- rocksalt NaF [Fm-3m]: r²SCAN+rVV10 ρ 2.92 g/cc, energy relative to the most stable decomposition products -625 meV atom⁻¹, crystal binding energy relative to isolated atoms 3.99 eV per atom; vs measured: density 2.804 g/cm³ (cubic, single crystal, 300 K), cohesive energy 182 kcal/mol (six-coordinate structure)
- ZnCuLa6 [P4/mmm]: DFT (PBEsol) ρ 6.94 g/cc, Fermi-level density of states 1.40 per eV per atom
- Cu2LaBaSb2 [P-3m1]: DFT (r2SCAN) ρ 6.64 g/cc, energy relative to the most stable decomposition products 57 meV atom⁻¹, crystal binding energy relative to isolated atoms 4.02 eV per atom, Fermi-level density of states 0.49 per eV per atom
- InPtNa [P-62m]: DFT (PBE) ρ 8.45 g/cc, energy relative to the most stable decomposition products -20 meV atom⁻¹, crystal binding energy relative to isolated atoms 3.33 eV per atom, Fermi-level density of states 0.33 per eV per atom